Computed values

formula, space group, case, method, remark, result
amorphous HfO2 with 6.7 OH per nm², -, "C atom (in CHF2; bonded to H and 2 F, and to O of the surface) of reacted CF2 (turned into CHF2 (with H from the slab, on Hf and O)), coverage 0.84 per nm²", r2SCAN on r2SCAN+rVV10 geometries, "one small patch, and a learned potential made the glass; other products may be lower", "C Bader charge (ground state) 1.72 e; QTAIM charge of C in the presence of the core hole, including the hole's charge 0.66 e; core-hole-induced increase in the adsorbate's Bader electron count (overestimates CT) 0.85"
α-cristobalite SiO2(101) with 4.9 single silanols per nm², -, "reaction O-H* + FeCp2 → O-Fe(C5H5)* + CpH (first ligand exchange), 1.63 nm² cell", rev-vdW-DF2//r2SCAN+rVV10, not checked against measurements, "adsorption energy of the reactant before it reacts (negative values mean binding) -0.62 eV; ΔE_rxn from the separated reactants to the separated products 2.05 eV; reaction energy from separated reactants to separated products, best site found 1.98 eV"
reaction Mo(CH2CHCH2)Cp(CO)2* → Mo(CH2CHCH2)(CO)2* + (Cp)* on Mo(321) precovered with 1.8 (Cp) per nm², -, 1.67 nm² cell, rev-vdW-DF2, "this method missed its lab check on clean surfaces' barriers; the barrier may be far too high, as the path may not begin at the reactant's lowest pose; a lower path, on which other bonds change too, may exist; the clean surface was searched harder than the layer; only an estimate, as no saddle converged", "transition-state energy relative to that on the clean surface, both referenced to the gas phase 4.81 eV"
"single silver adatom at an A-type step, with its square microfacet, on Zr(0001)", -, -, transition-state theory on RPBE with PBEsol's prefactor, the same calculation in r2SCAN+rVV10 missed its lab check on barriers; the slab's magnetism may be an artefact, rate constant k(25 °C) per path for terrace hops 5e+10 s⁻¹
ruthenium monoaluminide, "Pm-3m, No. 221", "vacancy-assisted zirconium migration, on Al's site, paired with a vacancy of Al", RPBE on r2SCAN geometries, the same calculation in r2SCAN missed its lab check; a structure wasn't relaxed in its final electronic state; an upper bound; the vacancy wasn't relaxed in its final electronic state, activation energy of diffusion at a fixed vacancy concentration 2.87 eV
additional N atom in a-Ru37Ta37N26, -, "in one cell, at the highest saddle of the easiest endless path, with nearby atoms Ta 1.93, Ru 1.98, Ta 2.12 Å away, without zero-point energy", r2SCAN, "not checked against measurements; exchange with the host's own atoms wasn't searched, and may be easier; for H in metallic glasses such barriers are mostly above the measured ones; a learned potential made the glass", activation energy for permeation per atom relative to N2 gas 0.94 eV; activation energy of the diffusion coefficient 2.25 eV
Ge-Si bond-breaking step in wet etching of SiGe (modeled by the GeH2F-SiH3 cluster) by liquid water, -, "3 further explicit waters, in pure water, direct path with no adduct", PBE0-D3(BJ)/SMD//B3LYP-D4, this method missed its lab check, ΔGRC relative to isolated reactants (T = 25 °C) 19.4 kJ mol⁻¹; free-energy barrier from the separated reactants at 25 °C for forming Ge–O and breaking Ge–Si with 3 H transfers 156.6 kJ mol⁻¹; free energy of the product complex with respect to the isolated reactants at 25 °C 7.0 kJ mol⁻¹
ligand exchange Rh(acac)(COD) + BCl3 → Rh(COD)Cl + BCl2OC(CH3)(CHC(CH3)(O)) in the gas phase, -, "acac: acetylacetonate, cod: 1,5-cyclooctadiene", r2SCAN-D4//ωB97X-D3(BJ), not checked against measurements, reaction enthalpy ΔHr (298 K) -37.6 kJ mol⁻¹